First-principles data

CsAgCl3 (I4/mmm) was studied in r2SCAN+rVV10, where its wavelength of the reflectance dip equals 420 nm and its reflectance at the dip minimum equals 1 %.
Within r2SCAN, LaScPt2Sn2 (P-3m1) is found to have an electronic DOS at the Fermi energy of 0.31 per eV per atom.